First-principles data

r²SCAN gives cubic HfO<sub>3</sub>Pb (Pm-3m, no. 221) a density of 10.21 g/cm^3 and an energy of cohesion of 6.26 eV per atom.
r2SCAN+rVV10 gives LiGe2Te3 (Pnma) a density of 5.55 g/cm^3, an E<sub>compound</sub> − E<sub>competing</sub> phases of 45 meV per atom, an energy of cohesion of 3.18 eV per atom and a DOS at E<sub>F</sub> of 0.20 per eV per atom.